Computed values

## BaNb2O6 in Pbam, (001) surface
the study of adsorption in HSE06 (starting from r²SCAN's structures) results
ΔE_ads(CO) at the HSE06 level: -0.23 eV

## Hg2In2S in #166, (01-15) surface plane
the study of adsorption in HSE06 (starting from r²SCAN+rVV10's structures) results
ΔE_ads(CO) at the HSE06 level: 0.00 eV

## Y2Te5 in #63, (010) surface plane
the study of adsorption in HSE06 (starting from r²SCAN+rVV10's structures) results
ΔE_ads(CO) at the HSE06 level: 0.01 eV

## MoGe2 in P6222, (0001) surface
the study of adsorption in HSE06 (starting from r²SCAN's structures) results
ΔE_ads(CO) at the HSE06 level: -2.037 eV

## Sr2TiPt7As3 in #119, (001) surface plane
the study of adsorption in HSE06 (starting from r²SCAN's structures) results
ΔE_ads(CO) at the HSE06 level: -1.668 eV

## chalcopyrite BeGeP2, (110) surface plane
the study of adsorption in HSE06 (starting from r²SCAN's structures) results
ΔE_ads(CO) at the HSE06 level: -0.63 eV

## MoGeAs in C2/m, (20-1) surface
the study of adsorption in HSE06 (starting from r²SCAN's structures) results
ΔE_ads(CO) at the HSE06 level: -1.126 eV

## Nb6RhPd in #200, (100) surface plane
the study of adsorption in HSE06 (starting from r²SCAN's structures) results
ΔE_ads(CO) at the HSE06 level: -2.986 eV

## RbYTe2 in #194, (10-10) surface plane
the study of adsorption in HSE06 (starting from r²SCAN+rVV10's structures) results
ΔE_ads(CO) at the HSE06 level: -0.47 eV

## In3PS3 in #31, (100) surface plane
the study of adsorption in HSE06 (starting from r²SCAN+rVV10's structures) results
ΔE_ads(CO) at the HSE06 level: -0.30 eV

## chalcopyrite CdSnP2 in I-42d, (102) surface
the study of adsorption in HSE06 (starting from r²SCAN+rVV10's structures) results
ΔE_ads(CO) at the HSE06 level: -0.86 eV

## CsLaCdTe3 in #63, (010) surface plane
the study of adsorption in HSE06 (starting from r²SCAN+rVV10's structures) results
ΔE_ads(CO) at the HSE06 level: -0.12 eV

## CsNi(SCN)3 in P21/c, (010) surface
the study of adsorption in HSE06 (starting from r²SCAN+rVV10's structures) results
ΔE_ads(CO) at the HSE06 level: -0.08 eV

## MgAl2SiN4 in #31, (110) surface plane, slab: large
the study of adsorption in HSE06 (starting from r²SCAN+rVV10's structures) results
ΔE_ads(CO) at the HSE06 level: -1.27 eV

## MgSc2Te4 in Fd-3m, (111) surface
the study of adsorption in HSE06 (starting from r²SCAN+rVV10's structures) results
ΔE_ads(CO) at the HSE06 level: -0.69 eV

## BiZr2NbO8 in #2, (01-1) surface plane, slab: large
the study of adsorption in HSE06 (starting from r²SCAN+rVV10's structures) results
ΔE_ads(CO) at the HSE06 level: -0.20 eV

## MgZr2N3 in #62, (010) surface plane
the study of adsorption in HSE06 (starting from r²SCAN's structures) results
ΔE_ads(CO) at the HSE06 level: -0.584 eV

## RbAuS3 in C2/c, (010) surface
the study of adsorption in HSE06 (starting from r²SCAN+rVV10's structures) results
ΔE_ads(CO) at the HSE06 level: -0.10 eV

## RbErTe2 in #166, (10-14) surface plane
the study of adsorption in HSE06 (starting from r²SCAN+rVV10's structures) results
ΔE_ads(CO) at the HSE06 level: -0.51 eV

## ZnInGaO4 in #10, (001) surface plane, slab: large
the study of adsorption in HSE06 (starting from r²SCAN's structures) results
ΔE_ads(CO) at the HSE06 level: -0.02 eV

## TeSe2 in #5, (100) surface plane
the study of adsorption in HSE06 (starting from r²SCAN+rVV10's structures) results
ΔE_ads(CO) at the HSE06 level: 0.01 eV

## NaCd4As3 in R-3m, (0001) surface
the study of adsorption in HSE06 (starting from r²SCAN's structures) results
ΔE_ads(CO) at the HSE06 level: -0.13 eV

## MoAlGe in P3212, (2-1-11) surface
the study of adsorption in HSE06 (starting from r²SCAN's structures) results
ΔE_ads(CO) at the HSE06 level: -2.028 eV

## AgNi(CN)4 in #63, (001) surface plane
the study of adsorption in HSE06 (starting from r²SCAN+rVV10's structures) results
ΔE_ads(CO) at the HSE06 level: -0.07 eV